DFT results

Q: What does DFT (r2SCAN) give for YCo4Sn4Ge2 (I-42m, #121)?
A: The Co–Ge nearest-neighbor distance is 2.42 angstrom, the Co–Sn nearest-neighbor distance is 2.49 angstrom and the Y–Co nearest-neighbor distance is 2.94 angstrom.

Q: What does r2SCAN+rVV10 give for LiTlZrSe3 (P21/m)?
A: The Li–Se nearest-neighbor distance is 2.49 angstrom, the Zr–Se nearest-neighbor distance is 2.61 angstrom and the Tl–Se nearest-neighbor distance is 3.27 angstrom.